According to r2SCAN, one added water molecule (whole or as two hydroxyls) in amorphous In-Ga oxide (In:Ga = 2:1) (charge 0, as two hydroxyls, with O bonded to Ga at 1.86 Å, In at 2.16 Å, and O bonded to Ga at 1.87 Å, In at 2.17 Å) (remark: a learned potential made the glass) has an ω_max of the defect (harmonic, host fixed) of 3097 1/cm and a mean Bader charge on those oxygen atoms of -1.32 e. According to r2SCAN, a-InGaZnO (In:Ga:Zn = 4:1:1) with one O atom replaced by N (charge -1, as a nitride ion, with N bonded to In at 2.11 Å, In at 2.13 Å, In at 2.14 Å, In at 2.18 Å) (remark: a learned potential made the glass) has an ω_max of the defect (harmonic, host fixed) of 653 1/cm and an atoms-in-molecules (AIM) charge on that nitrogen atom of -1.55 e.